| formula | case | theory | remark | result |
|---|---|---|---|---|
| gaseous FeO(OH)2 | name: dihydroxooxoiron | G0W0@ωB97X-D3(BJ)//ωB97X-D3(BJ) | not checked against measurements | binding energy of the occupied level numbered 7 from the HOMO, degenerate sets counted once 12.4 eV; binding energy of the occupied level numbered 8 from the HOMO, degenerate sets counted once 12.8 eV; binding energy of the occupied level numbered 9 from the HOMO, degenerate sets counted once 13.1 eV; binding energy of the occupied level numbered 10 from the HOMO, degenerate sets counted once 13.9 eV; binding energy of the occupied level numbered 11 from the HOMO, degenerate sets counted once 14.5 eV; binding energy of the occupied level numbered 12 from the HOMO, degenerate sets counted once 14.6 eV |
| gaseous SiHFCl2 | name: dichlorofluorosilane | G0W0@ωB97X-D3(BJ)//ωB97X-D3(BJ) | - | binding energy of the occupied level numbered 7 from the HOMO, degenerate sets counted once 19.5 eV |
| gaseous WSCl2 | name: dichlorosulfidotungsten | G0W0@ωB97X-D3(BJ)//ωB97X-D3(BJ) | not checked against measurements; a ground state's spin is unsure | binding energy of the occupied level numbered 7 from the HOMO, degenerate sets counted once 12.4 eV; binding energy of the occupied level numbered 8 from the HOMO, degenerate sets counted once 12.8 eV; binding energy of the occupied level numbered 9 from the HOMO, degenerate sets counted once 13.2 eV; binding energy of the occupied level numbered 10 from the HOMO, degenerate sets counted once 13.8 eV; binding energy of the occupied level numbered 11 from the HOMO, degenerate sets counted once 14.2 eV; binding energy of the occupied level numbered 12 from the HOMO, degenerate sets counted once 21.3 eV |
| gaseous n-C3F7OCF=CF2 | name: perfluoro(propyl vinyl ether) | G0W0@ωB97X-D3(BJ)//ωB97X-D3(BJ) | - | binding energy of the occupied level numbered 7 from the HOMO, degenerate sets counted once 17.0 eV; binding energy of the occupied level numbered 8 from the HOMO, degenerate sets counted once 17.5 eV; binding energy of the occupied level numbered 9 from the HOMO, degenerate sets counted once 17.7 eV; binding energy of the occupied level numbered 10 from the HOMO, degenerate sets counted once 18.2 eV; binding energy of the occupied level numbered 11 from the HOMO, degenerate sets counted once 19.2 eV; binding energy of the occupied level numbered 12 from the HOMO, degenerate sets counted once 20.0 eV |
| gaseous Si(OMe)3(dmp) | name: (3-dimethylaminopropyl)trimethoxysilane | G0W0@ωB97X-D3(BJ)//ωB97X-D3(BJ) | - | binding energy of the occupied level numbered 7 from the HOMO, degenerate sets counted once 12.1 eV; binding energy of the occupied level numbered 8 from the HOMO, degenerate sets counted once 12.3 eV; binding energy of the occupied level numbered 9 from the HOMO, degenerate sets counted once 12.8 eV; binding energy of the occupied level numbered 10 from the HOMO, degenerate sets counted once 13.3 eV; binding energy of the occupied level numbered 11 from the HOMO, degenerate sets counted once 13.7 eV; binding energy of the occupied level numbered 12 from the HOMO, degenerate sets counted once 14.2 eV |